First-principles data

crystal; symmetry; system; lab value; functional; result
ordered In0.75Ga0.25Sb; P-43m; -; -; revTPSS; volume 33.5 Å³/atom
Th2Cu; -; (101) film, about 9 Å thick, with Zn for the outermost Cu; -; DFT (LDA); calculated band gap 0.00 eV
aluminum orthotantalate (AlTaO4); C2/m; -; -; DFT-PBE; shortest distance between two atoms 1.812 Å
ordered Si0.5Ge0.375Sn0.125; P3m1; -; -; DFT-PBEsol; "lattice constant a 3.985 Å; lattice constant c 13.15 Å"
zinc-blende cadmium(II) telluride(110) surface; F-43m; 9.3 Å thick film; bulk CdTe (F-43m): band gap = 1.47 eV (direct); HSE06@PBE; calculated smallest direct gap 2.011 eV
ordered W0.25Mo0.75S2; Cm; -; -; DFT (LDA); "calculated widest gap near the Fermi level 0.717 eV; calculated gap between filled and empty levels 0.717 eV"
Co2IrAl3; P-3m1; -; -; MACE-MPA-0 (machine-learned potential); energy of formation -0.72 eV/atom
TiSnTaS6; R3; -; -; rev-vdW-DF2; energy of formation -1.01 eV/atom